TiB2 (P6/mmm), vacancy-mediated migration of gold, substitutional on the Ti site, paired with V_Ti | r²SCAN | gold Bader net charge in the minimum-energy state -0.09 e | magnetic moment of Au in the lowest-energy state 0 Bohr magnetons | relaxation volume Ω_rel of the lowest-energy state 4.6 Å3 | shortest Au–B interatomic distance in the most stable configuration 2.23 Å | shortest Au–Ti interatomic distance in the most stable configuration 2.83 Å
a-InZnO (In:Zn = 5:1), O atom (neighbours Zn at 2.06 Å (which has 5 O), In at 2.07 Å (5 O), In at 2.13 Å (5 O), In at 2.52 Å (4 O); 3.06 Å from the defect) at an O vacancy holding one H (charge -1; as H on metal; the missing O was bonded to 4 In; nearest metals In at 1.9 Å, In at 2.0 Å, In at 2.3 Å, In at 2.9 Å and Zn at 3.7 Å) | HSE06 on r2SCAN geometries (remark: such values missed their lab check; a learned potential made the glass; it may ionize in a larger cell; metals trap two of the electrons, and in HSE06 such forms are almost never as stable as charge +1) | ¹⁷O quadrupolar coupling constant C_Q -3.97 MHz | EFG asymmetry parameter η 0.64